Computed values

crystal, symmetry, case, theory, remark, result, measured
SrCoGa4, Pmma, compare: mixture, RPBE, -, volume in RPBE 19.70 Å³ per atom; formation energy in RPBE -0.339 eV per atom, -
HfAu5, C2/m, -, r²SCAN, -, density 17.84 g/cm³; energy above competing phases 64 meV/atom; cohesive energy 4.21 eV/atom; states at Fermi level 0.41 per eV per atom, -
Hf2CuNaSe5, Cmcm, -, r²SCAN, -, density 6.53 g/cm³; energy above competing phases -4 meV/atom; cohesive energy 4.71 eV/atom, -
Fe(N2H5)2(SO4)2, P-1, -, r2SCAN+rVV10, -, formation energy -0.88 eV/atom, -
SbPS4(01-1) slab, P-1, -, r2SCAN+rVV10, -, surface energy 0.12 J/m2, -
WV2O6, P4_2/mnm, -, r2SCAN+U, -, magnetic moment 0.00 μB/atom, -
La2IrCu3, R-3m, -, r²SCAN, -, formation energy -0.28 eV/atom, -
Ba(N3)2, P21/m, -, r2SCAN+rVV10, -, bulk modulus 42 GPa, bulk modulus 42 GPa
SrNdCoO4, I4mm, (110) surface, r²SCAN, about 0.6 eV less on a face of like energy; 4f levels left out, semilocal electron affinity 4.44 eV; semilocal ionisation energy 4.98 eV, -
Cd4HgSe5, P3m1, -, HSE06, -, calculated least direct gap 0.94 eV; calculated band gap with spin-orbit coupling 0.82 eV, -
Ir5Lu2B4, Fmmm, -, r²SCAN, -, magnetic moment 0.00 μB/atom, -
LaP2, Cc, -, r²SCAN, -, magnetic moment 0.00 μB/atom, -
WZnSr2O6, P2_1/c, -, r²SCAN, -, calculated band gap 3.43 eV, -
rhombohedral Sb, R-3m, -, r2SCAN+rVV10, -, formation energy 0.00 eV/atom, "Sb (amorphous, IV explosive): formation enthalpy 2.54 kcal/mol (298 K)"
Ru3SrO9, P6/mmm, -, r²SCAN, -, bulk modulus 185 GPa, -
Ru3NiAs6P2, P2/m, He(i), r²SCAN, in a cell of 24 atoms, binding energy of one added He atom -2.60 eV; volume that one added He atom takes up 6.8 Å³, -